Compound	Space group	Method	Remark	CoNi2Si3–CoPt2Si3 mixing energy (P21/m endmembers as reference) [meV atom⁻¹]
Co2Ni3PtSi6	Pm	HSE06	doubtful: it includes the strain energy of another functional's geometry	11.86